Computed values

- Ba3Se2S (#15): r²SCAN and r²SCAN+rVV10 static dielectric constant 12
- KGaP4O12 (#12): r²SCAN high-frequency relative permittivity 2.30, ε_ionic 3.00, refractive index (RI) 1.52, refractive index anisotropy (Δn) 0.015, below-gap reflectance 0.042, high-frequency polarizability α_∞ 18.8 Å³ per formula unit
- CsHoSiS4 (#19), evaluated at temperature T = 600 K: r²SCAN+rVV10 median mean free path (MFP) of heat-conducting phonons 5.8 nm, median velocity of the phonons responsible for heat conduction 1.6 km/s, thermal-conductivity-weighted median phonon lifetime 3.9 ps
- Ga3PTe3 (Cm): r²SCAN with spin–orbit coupling (remark: The undoped crystal's own electrons and holes change the coefficient by 10 μV/K or more up to 10¹⁹ per cm³ at 300 K, up to 10²⁰ at 600 K and up to 10²⁰ at 900 K, and the second set's often at heavier doping and lower temperature too. Those values, of which some even have their sign reversed, hang on the gap, and on giving electrons and holes the same relaxation time. r2SCAN usually makes a gap too narrow. HSE06 gives these bands a gap of 0.38 eV) Seebeck coefficient along the maximum-conductivity direction at zero doping and T = 300 K 64 μV K⁻¹, Seebeck coefficient along the maximum-conductivity direction at zero doping and T = 600 K 64 μV K⁻¹, Seebeck coefficient along the maximum-conductivity direction at zero doping and T = 900 K 48 μV K⁻¹, intrinsic Seebeck coefficient along the second most conductive axis at 300 K -150 μV K⁻¹, intrinsic Seebeck coefficient along the second most conductive axis at 600 K -186 μV K⁻¹, intrinsic Seebeck coefficient along the second most conductive axis at 900 K -195 μV K⁻¹
- CsCuF4 (cesium copper fluoride) (#140), electron carriers: r²SCAN with spin–orbit coupling (remark: The electrons are so heavy that they may hop rather than move in bands, which the calculation assumes) S at carrier concentration 1e+18 cm⁻³ and T = 600 K -819 μV K⁻¹, S at carrier concentration 1e+19 cm⁻³ and T = 600 K -620 μV K⁻¹, S at carrier concentration 1e+20 cm⁻³ and T = 600 K -422 μV K⁻¹, S at carrier concentration 1e+21 cm⁻³ and T = 600 K -220 μV K⁻¹
- Sr2AuP (strontium gold phosphide) (#11), electron carriers: HSE06 with spin–orbit coupling S at carrier concentration 1e+18 cm⁻³ and T = 600 K -552 μV K⁻¹, S at carrier concentration 1e+19 cm⁻³ and T = 600 K -355 μV K⁻¹, S at carrier concentration 1e+20 cm⁻³ and T = 600 K -170 μV K⁻¹, S at carrier concentration 1e+21 cm⁻³ and T = 600 K -81 μV K⁻¹
- Dy3NiGaS7 (dysprosium nickel gallium sulfide) (#173), evaluated at temperature T = 600 K: r²SCAN cubic-to-harmonic force ratio in percent at classical thermal displacements 26, four-phonon percentage of the total scattering rate of heat-carrying phonons 10, coherences' conductivity κ_C as a percentage of total lattice thermal conductivity 25
- AgSnSbS4 (#74), free holes: r²SCAN with spin–orbit coupling (remark: The undoped crystal's own electrons and holes change the coefficient by 10 μV/K or more up to 10²⁰ per cm³ at 300 K, up to 10²⁰ at 600 K and up to 10²¹ at 900 K, and the second set's often at heavier doping and lower temperature too. Those values, of which some even have their sign reversed, hang on the gap, and on giving electrons and holes the same relaxation time. r2SCAN usually makes a gap too narrow. HSE06 gives these bands a gap of 0.43 eV) maximum power factor divided by relaxation time at 300 K 17 ×10¹⁰ W/(m K² s), maximum power factor divided by relaxation time at 600 K 37 ×10¹⁰ W/(m K² s), maximum power factor divided by relaxation time at 900 K 41 ×10¹⁰ W/(m K² s)
- Ba7Pd(BO3)6 (#148), electron carriers: HSE06 with spin–orbit coupling (remark: The electrons are so heavy that they may hop rather than move in bands, which the calculation assumes) S at carrier concentration 1e+18 cm⁻³ and T = 300 K -777 μV K⁻¹, S at carrier concentration 1e+19 cm⁻³ and T = 300 K -578 μV K⁻¹, S at carrier concentration 1e+20 cm⁻³ and T = 300 K -379 μV K⁻¹, S at carrier concentration 1e+21 cm⁻³ and T = 300 K -174 μV K⁻¹
- Pt-Sn compound Pt2Sn3 (#194): r²SCAN plasma frequency ω_p 5.7 eV, rms electron speed at E_F 0.94 ×10⁶ m/s, spin-summed density of states at the Fermi energy 0.30 per eV per atom, dimensionless electron–phonon coupling (EPC) strength λ 0.42, transport e-ph coupling strength (λ_tr) 0.41, phonon energy ħω where cumulative λ_tr(ω) reaches λ_tr/2 8.7 meV
- gadolinium hafnate (Gd2Hf2O7) (#12): r²SCAN specific heat capacity at constant volume c_V (T = 298 K) 0.279 J/(g K)
- defect chalcopyrite mercury gallium selenide: r²SCAN and r²SCAN+rVV10 (remark: signs depend on the cell's orientation) ionic contribution to the electro-optic coefficient r41 -2.03 pm/V, ionic contribution to the electro-optic coefficient r63 -1.13 pm/V, ionic contribution to the electro-optic coefficient r51 0.07 pm/V, ionic contribution to the electro-optic coefficient r13 -0.01 pm/V
- Ba3Sr3NbO8 (barium strontium niobium oxide) (#166), evaluated at temperature T = 300 K: r²SCAN 50% thermal conductivity accumulation frequency 50 cm⁻¹, 90% thermal conductivity accumulation frequency 272 cm⁻¹
- orthorhombic bismuth trifluoride, free holes: HSE06 with spin–orbit coupling S at carrier concentration 1e+18 cm⁻³ and T = 600 K 793 μV K⁻¹, S at carrier concentration 1e+19 cm⁻³ and T = 600 K 595 μV K⁻¹, S at carrier concentration 1e+20 cm⁻³ and T = 600 K 397 μV K⁻¹, S at carrier concentration 1e+21 cm⁻³ and T = 600 K 199 μV K⁻¹
- Ba2WF8 (barium tungsten fluoride) (#12): r²SCAN+U (remark: has imaginary modes) maximum imaginary frequency in the phonon spectrum (given as negative) -332 cm⁻¹, maximum phonon wavenumber 633 cm⁻¹
- Al2Se2S (#109): r²SCAN+rVV10 mean onsite force constant of the aluminum atoms 186 N/m, mean onsite force constant of the selenium atoms 150 N/m, mean onsite force constant of the sulfur atoms 135 N/m